## monoclinic NaBiHf$_{2}$O$_{6}$ (sodium bismuth hafnium oxide) in C2/m
HSE06 results
Hf-site bond length averaged over the 5 nearest neighbours: 2.040 Å